Calculated properties

Q: What does optB88-vdW give for tetragonal Sc5 Se4 Si1(100) (I4/m) (film thickness 8.6 Å) (remark: doubtful: it includes the strain energy of another functional's geometry)?
A: The surface energy is 1.07 J/m².

Q: What does vdW-DF-cx give for a Br<sub>Cl</sub> center (site 2 of 2) in monoclinic Cl4 Hg1 Ti2 (C2/m) (dopant: Br, 12.5%) (remark: doubtful: the cells may differ in a second way, such as a distortion that only some of them made, so their differences needn't come from the stated change)?
A: The theoretical gap between filled and empty levels is 0.164 eV.

Task: estimate the AM05 result for a Ge<sub>Al</sub><sup>0</sup> center in tetragonal Ag1 Al1 Ba1 Ge2 (I-4m2) (pure-element reservoirs, 25-atom supercell) (remark: doubtful: it includes the strain energy of another functional's geometry).
Answer: formation energy 0.30 eV

Q: What does HSE give for orthorhombic As2 Nb1 Rh1 (Pnma)?
A: The theoretical band gap is 0.00 eV.

Task: estimate the HSE result for a Sn<sub>Ti</sub> center in rhombohedral O3 Ti1 V1 (R-3) (1 of 8 replaced).
Answer: theoretical widest gap near the Fermi level 1.746 eV, theoretical gap between filled and empty levels 1.746 eV, net spin moment of the cell 0.000 μB and largest spin moment on one atom 2.298 μB

Q: What does HSE give for monoclinic ordered CdS<sub>0.75</sub>Te<sub>0.25</sub> (Cm)?
A: The theoretical smallest direct gap is 1.284 eV.

Task: estimate the HSE result for a (100) film of CaY2Zn2 (about 12 Å thick (on the ordered crystal's own axes), with Sc for the outermost Y).
Answer: theoretical band gap 0.00 eV

Q: What does HSE give for the (010) surface of Ba2AuN2 (C2/c) (6.4 Å film) (remark: doubtful: the cells may differ in a second way, such as a distortion that only some of them made, so their differences needn't come from the stated change)?
A: The theoretical band gap is 0.00 eV.